DFT results

[OFR2] Au2Cu3 (space group No. 166) (remark: doubtful: it includes the strain energy of another functional's geometry): enthalpy of formation = 0.06 eV/atom
[r2SCAN meta-GGA] Hf2ZrCoNi2Al3 (space group No. 38): enthalpy of formation = -0.61 eV/atom
[r2SCAN meta-GGA] MgAcReO6 (space group No. 149): conduction-band effective mass = 1.17 m₀
[PET-MAD-S 1.6 (machine-learned potential)] Y3Si4 (space group No. 63): arithmetic mean of the Voigt and Reuss shear moduli = 51.37 GPa, VRH Young's modulus = 123.9 GPa, ν (Hill average) = 0.206
[OFR2] LuHf2In5 (space group No. 65) (remark: doubtful: it includes the strain energy of another functional's geometry): enthalpy of formation = -0.20 eV/atom
[DFT-LDA] YPd5Sn (space group No. 123) (remark: doubtful: it includes the strain energy of another functional's geometry): enthalpy of formation = -0.69 eV/atom
[HSE06 hybrid DFT] BiInS3 (space group No. 62), As_Bi center, 1/8 substitution (remark: doubtful: it includes the strain energy of another functional's geometry): substitution energy = 0.63 eV
[r2SCAN meta-GGA] Sr2Pd5P2 (space group No. 123), v_Sr^{×} center (16-fold site), 36-atom simulation cell: density of states N(E) averaged over approximately E_F ± 0.4 eV = 0.407 states/eV per atom
[r2SCAN meta-GGA] CdHgZn6TeSe7 (space group No. 8): mass density = 5.752 g cm⁻³, average nearest-neighbor distance = 2.491 angstrom, lattice constant a = 28.18 angstrom, b = 4.119 angstrom, unit cell dimension c = 7.123 angstrom, cell angle beta (conventional cell) = 104.6 °
[vdW-DF3-opt2] Ag3Al2GaS6 (space group No. 157): cell volume per atom = 18.5 Å³ per atom
[PET-OMAD-S (machine-learned potential)] Al2BP2As (space group I-4m2), Sb substituting for P, 1 in 18: substitution energy = 1.14 eV
[PET-MAD-S 1.6 (machine-learned potential)] La2IrPd (space group No. 38): lowest q = 0 optical phonon frequency ν_opt (minus sign if imaginary) = 53.55 cm⁻¹
[r2SCAN meta-GGA] Sr2NiCu (space group P63/mmc), (10-10) surface, 10.8 Å film: work function = 2.94 eV
[AM05] La3SeS2 (space group P-3m1), neutral S vacancy, 24-atom cell: density of states N(E) averaged over approximately E_F ± 0.4 eV = 0.625 states/eV per atom
[optPBE-vdW] Sn4Si4C3Ge5 (space group No. 1), Sb_Si center (site 1 of 4), 1/8 substitution (remark: doubtful: it includes the strain energy of another functional's geometry): substitution energy = 0.17 eV
[r2SCAN+D3(BJ)] In2SSeTe (space group No. 8), sheet, 1L (remark: doubtful): IP = 5.11 eV
[DFT-LDA] Ti2CuAl3 (space group No. 194), (10-10) face, 13.3 Å thick (remark: doubtful): work function = 4.21 eV
[r2SCAN meta-GGA] orthorhombic CaZrO3, Er_Ca center, 1/8 substitution (remark: doubtful): net spin magnetisation per cell = 2.105 Bohr magnetons, maximum site-projected spin moment = 2.609 Bohr magnetons
[vdW-DF2] Sr2Ni3, (110) film, ≈9-Å-thick layer: density of states N(E) averaged over approximately E_F ± 0.2 eV = 0.909 states/eV per atom
[PET-OMAD-S (machine-learned potential)] Ti2TaMo3 (space group No. 99): arithmetic mean of the Voigt and Reuss shear moduli = 43.92 GPa, VRH Young's modulus = 121.4 GPa, elastic tensor component C11 = 270.9 GPa, elastic tensor component C12 = 128.6 GPa, elastic tensor component C13 = 125.0 GPa, elastic tensor component C33 = 251.1 GPa
[SevenNet-l3i5 (machine-learned potential)] TiTaC2 (space group No. 164), (10-10) face, 8.9 Å thick: surface energy = 3.46 J/m2
[r2SCAN meta-GGA] HfTiCu3 (space group No. 129), Sc_Hf center, 1/8 substitution: lattice constant a = 3.201 angstrom, unit cell dimension c = 14.22 angstrom, average distance from the dopant site to its 10 nearest neighbors = 2.729 angstrom, change in average atomic volume = 0.014 %
[vdW-DF3-opt1] Sc3CoAl3Sn2 (space group P-62m), (10-10) surface, 18.0 Å film: density of states N(E) averaged over approximately E_F ± 0.2 eV = 0.422 states/eV per atom
[MACE-MPA-0 (machine-learned potential)] TaCo2Ni (space group R-3m), (0001) surface, 18.5 Å film: surface energy = 2.71 J/m2